When an Ag dopant on a Ge site (site 2 of 2) in BiGe2ScSe5 (P3m1) (1 out of 8) is calculated with vdW-DF3-opt2, the D(E) averaged from about 0.4 eV below to about 0.4 eV above E_F is 0.160 states/eV per atom.